Computed values

zinc-blende gallium(III) arsenide, (Sn_Ga + V_As) complex, charge +2 | r²SCAN (remark: such values missed their lab check; one k-point can split like atoms by about 0.3 eV) | initial-state As 3d BE shift vs. the perfect crystal (avg. of 3 atoms, 3.3 Å from defect center): 0.43 eV | initial-state As 3d BE shift vs. the perfect crystal (avg. of 4 atoms, 4.1 Å from defect center): 0.55 eV | initial-state As 3d BE shift vs. the perfect crystal (avg. of 2 atoms, 4.2 Å from defect center): 0.56 eV | initial-state As 3d BE shift vs. the perfect crystal (avg. of 3 atoms, 4.8 Å from defect center): 0.59 eV